Calculated properties

formula	system	method	remark	result
dehydrated surface of amorphous SiO2 bearing strained, exposed Si centers and 1.4 free OH groups per square nanometer	reaction O-H* + Ge2H6 → O-GeH2(GeH3)* + H2, 1.45 nm² supercell	HSE06-D3(BJ)//r2SCAN+rVV10	r2SCAN+rVV10 missed its lab check on barriers; one patch of a glass that a learned potential made; the slab has a lower form	activation barrier (from the adsorbed state) 2.10 eV; transition-state energy (relative to the separated reactants) 1.41 eV
otherwise H-covered Si(001)-2×1	reaction Cl* + H* → HCl(g) (recombinative desorption; both atoms leave one Si atom) with both atoms from the first of two neighbouring top atoms that aren't dimerised (SiH-Cl and SiH-H), 2.36 nm² cell	RPBE//r2SCAN+rVV10	r2SCAN+rVV10 missed its lab check on barriers	activation barrier 2.32 eV; reverse barrier (from the adsorbed products) 0.50 eV